Simulation summary

compound  space group  case  functional  remark  result
Mg4PdAu2 (0001)  #166  21.9 Å film  HSEsol  -  density of states within about 0.2 eV of the Fermi level 0.304 states/eV per atom
GaF3  -  (10-10)-oriented film, about 7 Å thick  TPSS  -  electron affinity 5.34 eV
MgY5Sc4 (110)  #123  4.9 Å film  GGA-PBEsol  -  work function 2.89 eV
NbV4Fe5 (110)  #123  4.0 Å film  r²SCAN  doubtful  magnetic moment 0.12 μB per atom
La2Rh2Pd (101)  #127  5.1 Å film  optB88-vdW  -  work function 3.09 eV
Co2PdNi2 (10-11)  #166  6.6 Å film  r²SCAN  -  work function 4.62 eV
HfMo3Se2Te6  #156  -  BEEF-vdW  -  density of states within about 0.4 eV of the Fermi level 0.274 states/eV per atom
WTiO4 (110)  #109  7.1 Å film  HSE12  doubtful  calculated band gap 0.42 eV